Formula, Functional, Result
In0.625Ga0.375As0.9375P0.0625/InP on InP(001), HSE06 + spin-orbit coupling, electron barrier from the first layer into the second 0.355 eV; hole barrier from the first layer into the second 0.434 eV; calculated first layer's gap 0.595 eV; calculated second layer's gap 1.38 eV
Al₀.₁₈₇₅Ga₀.₈₁₂₅N/Al₀.₅Ga₀.₅N heterojunction (substrate: Al₀.₁₈₇₅Ga₀.₈₁₂₅N(10−10)), HSE06 + spin-orbit coupling, electron barrier from the first layer into the second 0.325 eV; calculated first layer's gap 3.62 eV; calculated second layer's gap 4.11 eV